Crystal & Space group & Theory & Result \\
\hline
MnCo2Ni5 & Cmmm & WC & electronic density of states near the Fermi level (within about 0.2 eV) 1.179 states/eV per atom; spin polarization near E$_{F}$ -33.86 %; maximum spin magnetic moment on a single atom 2.745 μB \\
Ca$_{2}$Ni$_{2}$O$_{5}$ & P4/mmm & r2SCAN meta-GGA & electronic density of states near the Fermi level (within about 0.2 eV) 0.409 states/eV per atom \\
SnPTe$_{3}$ & P2$_{1}$/m & r2SCAN meta-GGA & electronic density of states near the Fermi level (within about 0.2 eV) 0.384 states/eV per atom \\
Ti$_{2}$WC$_{2}$ & P4/mbm & WC & electronic density of states near the Fermi level (within about 0.2 eV) 0.263 states/eV per atom \\